Within transition-state theory on optB88-vdW//r²SCAN+rVV10, the reaction [C4H9S]* + ZnEt2 → Et* + [C4H9S]ZnEt* (ZnEt2 = diethylzinc) at a full inhibitor layer of butanethiol (bound by BuSH → C4H9S* + ½ H2; 5.9 per nm²), less one molecule per cell, on bare (110) face of molybdenum (cell footprint 1.54 nm², gas pressure set to 10 Pa) (remark: not checked against measurements; from a constrained structure, not a true saddle; the product can fall back, so it assumes a further step that takes 1 s; the separated products may be too high; the top may be a constrained point on the way into the layer; with estimated vibrations) is found to have a log10(net TOF / s⁻¹) at 150 °C, without competing reactions of -9.5, a log10(net TOF / s⁻¹) at 250 °C, without competing reactions of -10.3 and a log10(net TOF / s⁻¹) at 350 °C, without competing reactions of -10.8. Within transition-state theory on r²SCAN+rVV10, the reaction MoCp2H2 → MoH(C5H5)2* + H* (MoCp2H2 = bis(cyclopentadienyl)dihydridomolybdenum) at a full inhibitor layer of aniline (bound by aniline → C6H6N* + ½ H2; 2.7 per nm²) on bare (110) face of tungsten (cell footprint 1.48 nm², gas pressure set to 10 Pa) (remark: not checked against measurements; a higher saddle may lie on the way; a spectator ligand has slipped on or left its metal; assumes that the H is carried off; from a constrained structure, not a true saddle; other bonds change too; the inhibitors move aside, over an unknown barrier; the top may be a constrained point on the way into the layer; with estimated vibrations) is found to have a log10(net TOF / s⁻¹) at 150 °C, without competing reactions of -2.5, a log10(net TOF / s⁻¹) at 250 °C, without competing reactions of -2.2 and a log10(net TOF / s⁻¹) at 350 °C, without competing reactions of -2.0.